Calculated properties

trigonal ordered Cd$_{0.25}$Zn$_{0.75}$S$_{0.75}$Te$_{0.25}$ (space group P3m1), at p = 1 GPa; Stillinger-Weber (force field) (remark: without LO-TO splitting); top zone-centre optical mode 449 cm⁻¹
GdVO4 (space group P4/nbm), -1% uniaxial strain along [110]; hybrid DFT (HSE06); highest spin magnetic moment among all atomic sites 6.957 μB; E$_{strain}$ 0.556 meV per atom; uniaxial stress (+ tensile, − compressive) -1.479 GPa